First-principles data

When Cr2BiTe6 [P-31m] is calculated with PBEsol+SOC, the magnetic moment is 0.51 μB per atom.
When Sn₅Ge₃O₈ [I4mm, #107] is calculated with TM, the directional harmonic mean hole mass ⟨1/m_h*⟩⁻¹ is 1.163 mₑ and the 50th-percentile optical transition energy is 4.365 eV.
We ran r2SCAN on LaIrSbO₆ [P312, #149] (-4.5% equibiaxial strain in (0001)) and found that its mean atomic volume is 13.5 Å³ per atom.
We ran rev-vdW-DF2 on AgHS [Aem2, #39] and found that its directional harmonic mean hole mass ⟨1/m_h*⟩⁻¹ is 0.532 mₑ.
We ran HSE06+D3 on thionyl chloride [P2₁/c, #14] and found that its calculated energy band gap is 5.13 eV.
When Lu2SiSe [R-3m] is calculated with r2SCAN, the density of states N(E) averaged over approximately E_F ± 0.2 eV is 0.159 states/eV per atom and the average electron speed at the Fermi level is 5.762 10⁵ m/s.
When Rb₂CuNiCl₆ [P-3m1, #164] (+2% equibiaxial strain in (0001)) is calculated with MACE-MPA-0 (machine-learned potential), the elastic strain energy is 2.485 meV atom⁻¹ and the direction-averaged in-plane stress σ_ip (positive for tension) is 0.709 GPa.
When Ru₆Al₄CuNi [P3m1, #156] is calculated with PET-OMat-S (machine-learned potential), the Hill shear modulus is 78.99 GPa, the E_VRH is 207.5 GPa, the elastic constant C11 is 320.9 GPa, the elastic constant C12 is 120.3 GPa, the elastic constant C13 is 116.8 GPa and the elastic constant C33 is 320.3 GPa.
When AgNCO [Cmcm, #63] is calculated with EV93, the calculated direct band gap is 2.478 eV.
We ran PBEsol on O3-type sodium cobalt oxide (+1% uniaxial strain parallel to [1-100]) (remark: doubtful) and found that its ε_∞ (isotropic average) is 8.258 and its directionally averaged long-wavelength refractive index is 2.874.
When B₆Sb [R-3m, #166] is calculated with HSE06@PBE, the calculated direct band gap is 3.165 eV.
When BaScRhO6 [P-31c] (-3% biaxial strain in the (0001) plane) is calculated with BEEF-vdW, the maximum spin magnetic moment on a single atom is 0.916 μ_B.